DFT results

compound & symmetry & system & functional & remark & result \\
\hline
orthorhombic disilicon dinitride oxide & Cmc2$_1$ & F-vacancy pair (FO–VSi), charge -1, spin 1, about C1 symmetry, nucleus: N with 2 Si at 1.69 to 1.71 Å, 3.04 Å from the atom with the most spin & HSE06 & - & principal ¹⁴N hyperfine value (smallest in size) 2.47 MHz; principal ¹⁴N hyperfine value (middle in size) 4.08 MHz; principal ¹⁴N hyperfine value (largest in size) 56.2 MHz; core-polarization part of the isotropic ¹⁴N hyperfine coupling -17.9 MHz \\
amorphous Ga-Zn oxide (Ga:Zn = 1:1) & - & Ga atom (neighbours O at 1.77, 1.87, 1.89 and 1.93 Å; nearest metal Ga at 2.79 Å; 2.26 Å from the defect) at an O vacancy (charge +1; the missing O was bonded to 2 Ga and 1 Zn; nearest metals Zn at 1.9 Å, Ga at 2.1 Å, Ga at 2.3 Å, Ga at 3.2 Å and Zn at 3.2 Å) & LAK on r²SCAN geometries & not checked against measurements; a learned potential made the glass; it may ionize in a larger cell; the isotropic part lacks core polarization; this form is never the stable one in HSE06 & isotropic ⁶⁹Ga hyperfine coupling 66.0 MHz; principal ⁶⁹Ga hyperfine value (smallest in size) 62.0 MHz; principal ⁶⁹Ga hyperfine value (middle in size) 62.0 MHz; principal ⁶⁹Ga hyperfine value (largest in size) 73.0 MHz \\